We ran vdW-DF-cx on Co$_{2}$PtPdSi$_{2}$ (space group P4mm) ([110] axis strained uniaxially by +2.25%) and found that its density of electronic states g(E) within roughly 0.2 eV on either side of the Fermi level is 0.787 states/eV per atom, its strain energy per atom is 4.434 meV per atom and its uniaxial stress (tension positive) is 4.879 GPa.

We ran TPSS on Pb5C4Ge (space group I-4m2) (-0.5% biaxial strain in the (001) plane) and found that its density of electronic states g(E) within roughly 0.2 eV on either side of the Fermi level is 0.139 states/eV per atom.

When LaCd5 (space group P6/mmm) (on the lattice of LaAg5) is calculated with r2SCAN+D3(BJ), the density of electronic states g(E) within roughly 0.2 eV on either side of the Fermi level is 0.371 states/eV per atom.

When Ta$_{2}$Hf$_{2}$GeSi (space group P4mm) is calculated with r2SCAN, the density of electronic states g(E) within roughly 0.2 eV on either side of the Fermi level is 0.572 states/eV per atom.

We ran optB86b-vdW on Cr3Si-type Nb$_{3}$Si and found that its density of electronic states g(E) within roughly 0.2 eV on either side of the Fermi level is 1.355 states/eV per atom.

When HfNi2Si2 (space group I4/mmm) is calculated with AM05, the density of electronic states g(E) within roughly 0.2 eV on either side of the Fermi level is 0.522 states/eV per atom.

We ran r2SCAN on Al$_{3}$Ni$_{2}$ (space group Immm) (+2% equibiaxial strain in (100), other strain components zero) and found that its density of electronic states g(E) within roughly 0.2 eV on either side of the Fermi level is 0.427 states/eV per atom, its strain energy per atom is 10.41 meV per atom and its average in-plane normal stress (+ tensile, − compressive) is 6.076 GPa.

We ran MS-B86bl on tungsten dioxide (space group Fm$\bar{3}$m) (-1% biaxial strain parallel to (001)) and found that its density of electronic states g(E) within roughly 0.2 eV on either side of the Fermi level is 1.426 states/eV per atom, its average electron speed at the Fermi level is 1.916 10⁵ m/s, its strain energy per atom is 0.073 meV per atom and its average in-plane normal stress (+ tensile, − compressive) is -0.278 GPa.